Calculated properties

We ran optB88-vdW on a two-dimensional structure of Bi1 Sb1 Se1 Te2 [P2/m, #10] (1 layer) (remark: doubtful) and found that its orientationally averaged effective hole mass (harmonic average) is 0.302 m₀. We ran PET-OMAD-S (machine-learned potential) on Li1 P1 Se2 Te2 Zn1 [C2, #5] and found that its E_f is -0.33 eV per atom. We ran LDA on the (101) surface plane of MnSn2 (manganese distannide) [I4/mcm, #140] (4.1 Å film) and found that its density of states within about 0.2 eV of the Fermi energy is 0.664 states/eV per atom, its spin polarization around the Fermi energy is -12.86 % and its maximum local spin moment is 2.603 μ_B. We ran rev-vdW-DF2 on thallium fluoride-I (remark: doubtful) and found that its orientationally averaged effective hole mass (harmonic average) is 0.946 m₀. We ran PBEsol+D3 on BiTeI (bismuth telluroiodide) [P6_3mc, #186] and found that its orientationally averaged effective hole mass (harmonic average) is 0.710 m₀. When the (10-11) N3 Ta2 V1 surface [P-62m, #189] (7.2 Å film) is calculated with PBEsol, the density of states within about 0.2 eV of the Fermi energy is 0.495 states/eV per atom. When Li1 Nb1 [Pm-3m, #221] is calculated with PBEsol, the a-axis length is 3.092 Å, the mass per unit volume is 5.611 g/cm^3, the mean NN distance is 2.677 Å and the average distance from Nb to its 8 nearest neighbors is 2.677 Å. When a sheet of SnO [Pmn21] (1 layer) is calculated with r2SCAN, the VBM depth below vacuum is 5.69 eV. Experimentally, SnO (P4/nmm) has an ionisation energy of 4.65 eV (film, p-type, measured in air, photoelectron spectroscopy in air).